compound  case  functional  remark  result
an isolated pair of neutral Ge and In atoms  lowest electronic state found, relative to the separate atoms  scalar-relativistic r²SCAN  not checked against measurements  V(r = 2.4 Å) -2.170 eV
Mg–Tl pair (neutral atoms, isolated)  lowest-lying state found, measured from the free-atom dissociation limit  scalar-relativistic LDA  not checked against measurements  V(r = 0.6 Å) 808.9 eV; V(r = 0.7 Å) 482.5 eV; V(r = 0.8 Å) 303.0 eV
He–Ag pair (neutral atoms, isolated)  lowest-lying state found, measured from the free-atom dissociation limit  scalar-relativistic LDA  not checked against measurements  V(r = 0.3 Å) 827.5 eV; V(r = 0.35 Å) 571.6 eV; V(r = 0.4 Å) 401.5 eV; V(r = 0.45 Å) 287.2 eV; V(r = 0.5 Å) 209.4 eV; V(r = 0.6 Å) 117.4 eV
Cl–Br pair (neutral atoms, isolated)  lowest-lying state found, measured from the free-atom dissociation limit  scalar-relativistic PBE0  not checked against measurements  V(r = 1.1 Å) 72.25 eV; V(r = 1.2 Å) 45.52 eV; V(r = 1.3 Å) 27.86 eV; V(r = 1.4 Å) 16.33 eV; V(r = 1.5 Å) 8.881 eV; V(r = 1.6 Å) 4.126 eV
an isolated pair of neutral Co and Ta atoms  lowest electronic state found, relative to the separate atoms  scalar-relativistic Hartree-Fock  not checked against measurements; lacks spin-orbit coupling, which matters here  V(r = 1 Å) 130.9 eV; V(r = 1.1 Å) 79.67 eV; V(r = 1.2 Å) 49.32 eV; V(r = 1.3 Å) 31.47 eV; V(r = 1.4 Å) 21.02 eV; V(r = 1.5 Å) 14.85 eV
H–La pair (neutral atoms, isolated)  lowest-lying state found, measured from the free-atom dissociation limit  scalar-relativistic r²SCAN  not checked against measurements  V(r = 0.25 Å) 746.7 eV; V(r = 0.3 Å) 499.9 eV; V(r = 0.35 Å) 348.6 eV; V(r = 0.4 Å) 252.8 eV
Na–Cd pair (neutral atoms, isolated)  lowest-lying state found, measured from the free-atom dissociation limit  scalar-relativistic PBE0  not checked against measurements  V(r = 3 Å) -0.078 eV
Ne–Fe pair (neutral atoms, isolated)  lowest-lying state found, measured from the free-atom dissociation limit  scalar-relativistic PBE0  not checked against measurements  V(r = 1.6 Å) 2.889 eV; V(r = 1.8 Å) 1.362 eV; V(r = 2 Å) 0.745 eV; V(r = 2.2 Å) 0.456 eV; V(r = 2.4 Å) 0.290 eV; V(r = 2.6 Å) 0.181 eV
an isolated pair of neutral He and La atoms  lowest electronic state found, relative to the separate atoms  scalar-relativistic Hartree-Fock  not checked against measurements  V(r = 2.4 Å) 0.329 eV; V(r = 2.6 Å) 0.226 eV; V(r = 2.8 Å) 0.168 eV; V(r = 3 Å) 0.129 eV; V(r = 3.25 Å) 0.093 eV
Li–O pair (neutral atoms, isolated)  lowest-lying state found, measured from the free-atom dissociation limit  scalar-relativistic Hartree-Fock  not checked against measurements  V(r = 0.25 Å) 399.0 eV; V(r = 0.3 Å) 261.6 eV; V(r = 0.35 Å) 177.5 eV; V(r = 0.4 Å) 124.6 eV; V(r = 0.45 Å) 90.35 eV; V(r = 0.5 Å) 67.78 eV
isolated Ta⁰–Ta⁰ atom pair  lowest-lying state found, measured from the free-atom dissociation limit  scalar-relativistic PBE0  not checked against measurements; lacks spin-orbit coupling, which matters here  V(r = 1.1 Å) 151.8 eV; V(r = 1.2 Å) 90.66 eV; V(r = 1.3 Å) 53.51 eV; V(r = 1.4 Å) 30.67 eV; V(r = 1.5 Å) 16.74 eV; V(r = 1.6 Å) 8.226 eV
H–Y pair (neutral atoms, isolated)  lowest-lying state found, measured from the free-atom dissociation limit  scalar-relativistic PBE0  not checked against measurements  V(r = 0.05 Å) 7492.6 eV; V(r = 0.07 Å) 4695.0 eV; V(r = 0.1 Å) 2756.4 eV; V(r = 0.125 Å) 1919.7 eV; V(r = 0.15 Å) 1395.8 eV; V(r = 0.2 Å) 808.1 eV
F–Ne pair (neutral atoms, isolated)  lowest-lying state found, measured from the free-atom dissociation limit  scalar-relativistic Hartree-Fock  not checked against measurements  V(r = 2.2 Å) 0.122 eV; V(r = 2.4 Å) 0.048 eV
Hg–Pb pair (neutral atoms, isolated)  lowest-lying state found, measured from the free-atom dissociation limit  scalar-relativistic r²SCAN  not checked against measurements  V(r = 1 Å) 416.0 eV; V(r = 1.1 Å) 268.8 eV
Ne–Rh pair (neutral atoms, isolated)  lowest-lying state found, measured from the free-atom dissociation limit  scalar-relativistic ωB97M-V  not checked against measurements  V(r = 0.5 Å) 891.4 eV; V(r = 0.6 Å) 486.6 eV; V(r = 0.7 Å) 282.6 eV; V(r = 0.8 Å) 173.5 eV; V(r = 0.9 Å) 110.1 eV; V(r = 1 Å) 70.60 eV